{"formula": "the reaction MoO2Br* → MoO2* + Br* on Si-terminated Mo5Si3(110)", "xc": "harmonic transition-state theory on rev-vdW-DF2", "remark": "this method missed its lab check on barriers; no saddle, and the path may rise further", "log10 of the rate constant of the forward reaction in s⁻¹ at 200 °C": 8.8, "log10 of the rate constant of the forward reaction in s⁻¹ at 300 °C": 9.6, "log10 of the rate constant of the forward reaction in s⁻¹ at 400 °C": 10.1, "log10(k_rev/s⁻¹) at 300 °C, per site at unit coverages": 8.9}
{"formula": "reaction Al(CH3CH(CH2)CH3)I* → Al(CH3CH(CH2)CH3)* + I* on Al/Cu-terminated η2-CuAl(001) (axes b < c < a)", "xc": "harmonic transition-state theory on RPBE//rev-vdW-DF2", "log10 of the rate constant of the forward reaction in s⁻¹ at 200 °C": 10.0, "log10 of the rate constant of the forward reaction in s⁻¹ at 300 °C": 10.4, "log10 of the rate constant of the forward reaction in s⁻¹ at 400 °C": 10.7, "log10(k_rev/s⁻¹) at 300 °C, per site at unit coverages": 8.9}
{"formula": "reaction AlH3(N(CH3)3)* → AlH3* + N(CH3)3* on Al/Ir-terminated IrAl(110) precovered with 3.9 Al per nm²", "case": "in-plane cell area 1.02 nm²", "xc": "harmonic transition-state theory on rev-vdW-DF2", "remark": "this method missed its lab check on clean surfaces' barriers; the surface itself rearranges; the barrier may be far too high, as the path may not begin at the reactant's lowest pose; only an estimate, as no saddle converged; may be too fast, as any rise to the separated fragments isn't counted", "log10 of the rate constant of the forward reaction in s⁻¹ at 200 °C": 5.9, "log10 of the rate constant of the forward reaction in s⁻¹ at 300 °C": 7.4, "log10 of the rate constant of the forward reaction in s⁻¹ at 400 °C": 8.5}
{"formula": "reaction Cu(Me-amd)* → Cu(CH3NC(CH3)NCH2)* + H* on Al-terminated θ-CuAl2(001) precovered with 2.2 Me-amd per nm²", "case": "1.83 nm² cell, Me-amd: N,N'-dimethylacetamidinate", "xc": "harmonic transition-state theory on r2SCAN+rVV10//rev-vdW-DF2", "remark": "the same calculation in rev-vdW-DF2 missed its lab check on clean surfaces' barriers; the surface itself rearranges; it may split as it lands; the layer has a lower arrangement that the search missed; the layer rearranges into a higher form than its reference, and a lower one may exist; may be too fast, as any rise to the separated fragments isn't counted", "log10 of the rate constant of the forward reaction in s⁻¹ at 200 °C": -7.6, "log10 of the rate constant of the forward reaction in s⁻¹ at 300 °C": -3.9, "log10 of the rate constant of the forward reaction in s⁻¹ at 400 °C": -1.4}